DFT results

Compound & Symmetry & Functional & Remark & Result \\
\hline
FePt(001) [P4/mmm] on a BaZrO$_3$(100) [Pm$\bar{3}$m] substrate & - & r2SCAN+rVV10 & this method failed a lab check: work of separation & work of separation per unit area 1.50 J/m² \\
AlSb(110) [F$\bar{4}$3m] on a ScPdSb(110) [F$\bar{4}$3m] substrate & - & r2SCAN+rVV10 with HSE06 band edges & - & hole barrier from the film into the substrate -1.12 eV; electron barrier from the substrate into the film 0.0298 eV \\
TmTl(100) [Pm$\bar{3}$m] on a LiCl(100) [Fm$\bar{3}$m] substrate, lattice match 2 & - & r2SCAN+rVV10 & - & minimum interfacial distance 2.74 angstrom; interface dipole barrier 1.19 eV \\
Ni(001) on In2O3(0001) (corundum structure) & - & r2SCAN+rVV10 & - & interfacial spacing d 1.78 angstrom \\
BaSnO$_3$(110) [Pm$\bar{3}$m] on a La$_2$TiO$_5$(100) [Pnma] substrate & - & r2SCAN+rVV10 & - & work of separation per unit area 2.22 J/m²; minimum interfacial distance 2.11 angstrom; interface dipole barrier 1.52 eV \\
BaF$_2$(110) [Fm$\bar{3}$m] on a BeO(11$\bar{2}$0) [P6$_3$mc] substrate & - & r2SCAN+rVV10 with HSE06 band edges & - & hole barrier from the film into the substrate -1.61 eV; electron barrier from the substrate into the film -2.37 eV \\
TiTa$_3$ & Immm & DFT-r2SCAN & the magnetic order is undecided & largest local moment 0.47 μ_B; saturation magnetic polarisation J$_s$ 0.00 T; absolute DOS spin polarization at E$_F$ 0.00 %; FM stabilisation energy against the most favourable competing order -4 meV per magnetic atom \\
YSi$_2$(10$\bar{1}$1) [P6/mmm]/4H SiC(11$\bar{2}$0) interface & - & r2SCAN+rVV10 with HSE06 band edges & this method failed a lab check: a barrier's change between two metals on one substrate & Φ$_{Bn}$ 1.50 eV; Φ$_{Bp}$ 1.65 eV \\